Calculated properties

DFT (r2SCAN) predicts that Al2CuTi (P4/mmm) has an elastic constant C13 of 88.07 GPa, an elastic constant C33 of 194.8 GPa, an elastic constant C44 of 105.3 GPa, a Poisson's ratio (Hill average) of 0.229, a longitudinal speed of sound in a polycrystal of 7.073 km/s and a transverse speed of sound in a polycrystal of 4.191 km/s.